Simulation summary

When a gain peak (mostly the antisymmetric C-H stretch of CH3 bonded to N; the higher in wavenumber of 2 such) in the infrared difference spectrum (after less before, reacting groups only, field normal to the surface, 20 cm-1 line width) of the step B-O-H* + Hf(NMe2)4 → B-O-Hf(NMe2)3* + HNMe2 (earlier: BCl3 binds at O-H and loses Cl as HCl, then H2O replaces the grafted group's Cl with OH, releasing HCl (twice)) on α-cristobalite SiO₂(101) surface with 4.9 single silanol groups per nm² (supercell cross-section 1.6 nm²) is calculated with r2SCAN+rVV10 (remark: such values missed their lab check in r2SCAN+rVV10; the product may have lower forms), the harm. freq. is 3048 1/cm.
When CH₃OH* dissociation into CH₂OH* + H* on the Rh(111) surface at an acac coverage of 1.3 nm⁻² (1.57 nm² cell, acac: acetylacetonate) is calculated with optB88-vdW//rev-vdW-DF2 (remark: the same calculation in rev-vdW-DF2 missed its lab check on clean surfaces' barriers), the activation energy (E_a) relative to the adsorbed reactant state is 0.76 eV and the E_a of the reverse step, with the products adsorbed apart as the reference is 0.64 eV.
When MoI₄ adsorbed on Si-terminated Mo₃Si(110) precovered with 17.7 Mo per nm² (cell cross-section 1.35 nm^2) is calculated with optB88-vdW//rev-vdW-DF2 (remark: the same calculation in rev-vdW-DF2 missed its lab check on clean surfaces; an adsorbed state may be short-lived; it may split as it lands), the E_ads (negative if bound) is -7.21 eV.
We ran HSE06 on the hydrogen–magnesium complex (Hᵢ–Mg_Al) in rhombohedral perovskite LAO (minimum-energy configuration at every charge state) (remark: rough, as the host's stress is far from linear; the supercell may bias an open shell's anisotropy; not checked against measurements) and found that its lowest principal elastic dipole moment at charge +1 and E_F = E_v (positive sign: defect expands the lattice) is 6.8 eV, its median eigenvalue of P_ij for q = +1 and E_F = E_v (positive = lattice expansion) is 14.7 eV and its largest eigenvalue of the defect force-dipole tensor at charge +1, with the Fermi level at the valence band edge (positive when the defect expands the lattice) is 19.8 eV.
When the aqueous oxidation of the Cd-Se bond of Cd(OH)(H2O)2-SeH (a cluster model of CdSe) by Br2 (3 further explicit waters, etchant at 1 mol/L, multistep oxidation) is calculated with PBE0-D3(BJ)/SMD//B3LYP-D4 (remark: this method missed its lab check; includes the metal's uptake of water; the metal may hold too few waters), the Gibbs free energy of association of the separated reactants into the reactant complex at 25 °C is -2.1 kJ mol⁻¹, the relative free energy of the second intermediate (reference: separated reactants), bond not yet broken, oxidant already split, no new ligand apart from water on the metal, 25 °C is -83.7 kJ mol⁻¹, the Gibbs energy of the third intermediate relative to the separated reactants (with the bond whole and no new group other than water on the metal after the oxidant has split, 25 °C) is -107.8 kJ/mol, the TS4 Gibbs free energy w.r.t. reactants at infinite separation (Cd–Br bond making, 25 °C) is -108.6 kJ mol⁻¹, the Gibbs energy of the fourth intermediate relative to the separated reactants (with the bond whole and a new group other than water on the metal after the oxidant has split, 25 °C) is -118.9 kJ/mol and the Gibbs free energy of the product complex relative to the separated reactants at 25 °C is -153.2 kJ mol⁻¹.
We ran r2SCAN on a Zn atom (bonded to 4 O at 1.90 to 2.17 Å) in a-In–Ga–Zn–O with cation ratio In:Ga:Zn = 1:2:1 (pristine structure from quench run 7) (remark: such values missed their lab check; a learned potential made the glass) and found that its C_Q (e²qQ/h) of ⁶⁷Zn is 27.9 MHz and its quadrupolar asymmetry parameter η_Q is 0.22.
When the vacancy–magnesium complex (V_O–Mg_Sc) in cubic scandia (space group Ia-3) (minimum-energy configuration at every charge state) is calculated with HSE06 (remark: not checked against measurements), the acceptor level (0/-) above E_v is 4.66 eV, the rate of change with pressure of E_T − E_V for the (0/-1) level is 5 meV/GPa and the shift per unit pressure of the (0/-1) trap depth measured from the conduction band edge, E_C − E_T is 3 meV/GPa.
We ran HSE06 on Y on C's site in C (space group Fd-3m) (charge +2, spin 3/2, about C3v symmetry, nucleus: C with 4 C at 1.52 to 1.54 Å, 3.57 Å from the atom with the most spin, mean of 6 alike) (remark: the ground state is unsure) and found that its ¹³C isotropic hyperfine parameter a_iso is 4.87 MHz, its ¹³C anisotropic hyperfine parameter b (A∥ = a + 2b) is 0.85 MHz, its N↑ − N↓ in the atom's Voronoi cell is 0.018 electrons, its s-orbital spin population in the atom's PAW sphere is 0.002 electrons and its N_p↑ − N_p↓ in the atom's PAW sphere is 0.011 electrons.